DFT results

SnGe4Se4Te (Cm)
functional: hybrid DFT (HSE06)
calculated largest gap near E_F: 0.389 eV
calculated E_gap (HOMO-LUMO): 0.389 eV

Pt₅Cu₇ (C2/m)
functional: DFT (PBEsol)
B_0: 214 GPa

Cs2TeCl4Br2 (I4/mmm), (100) surface, 15.1 Å film
functional: DFT (PBEsol)
VBM depth below vacuum: 6.31 eV

BaAg₃In₄ (P4/mmm), Cs substitutional on Ba, 1 in 4
functional: DFT (r2SCAN)
substitution energy: 1.80 eV

RhNi₃, (100)-cut slab, about 8 Å thick ({0001} on the underlying hexagonal axes)
functional: hybrid DFT (HSE06)
calculated bandgap: 0.00 eV

TaNbMo₄P₆ (P6̄m2), Sb substitutional on P (next to 3 Mo and 3 Ta), 1 in 18
functional: HSE12s
average DOS within approximately ±0.4 eV of the Fermi level: 0.373 states/eV per atom

Rh₂Co (P3̄m1), (101̄0)-oriented surface, 9.1 Å film
functional: mBEEF
remark: doubtful: it includes the strain energy of another functional's geometry
γ_surf: 2.25 J/m2

NbPt₁₂Zn₃ (P4/mmm), Ga substitutional on Pt (site 2 of 5), 1 in 24
functional: DFT (r2SCAN)
average DOS within approximately ±0.4 eV of the Fermi level: 0.574 states/eV per atom

TaMoS₄ (P1), neutral Ta-site vacancy, 36-atom cell, from the pure elements
functional: r2SCAN+D3(BJ)
defect formation energy: 7.41 eV

KScTi₂O₆ (C2/c), (001)-oriented surface, 5.9 Å film
functional: r2SCAN+D3(BJ)-ATM
VBM depth below vacuum: 6.09 eV

Sr2SeBr2, Cl substituting for Br in a sheet, 1 in 14
functional: DFT (r2SCAN)
substitution energy: -0.41 eV

KNaGdTaO₅ (P4/nmm), (100)-oriented surface, 5.6 Å film
functional: DFT (PBEsol)
largest single-site spin moment (m_max): 6.818 μB